Simulation summary

Q: What does DFT-PBEsol give for the (110) facet of cubic MgRuIrSn (F-43m) (thickness t = 6.7 Å)?
A: The density of electronic states g(E) within roughly 0.2 eV on either side of the Fermi level is 0.902 states/eV per atom.